Calculated properties

Crystal; Symmetry; Case; Method; Result
V2ReS6; Cm; +1.5% uniaxial strain along [010]; rVV10; "DOS near EF (about ±0.2 eV) 0.469 states/eV per atom; strain-induced change in total energy 2.058 meV/atom; axial stress under uniaxial loading (tensile positive) 2.515 GPa"
Fe5Co2Ni; R3m; +2.4% biaxial strain in the (0001) plane; GGA-PBEsol; "DOS near EF (about ±0.2 eV) 1.077 states/eV per atom; spin polarization near the Fermi level -64.45 %; maximum spin magnetic moment on a single atom 2.671 μ_B; strain-induced change in total energy 17.32 meV/atom; average in-plane normal stress (+ tensile, − compressive) 9.990 GPa"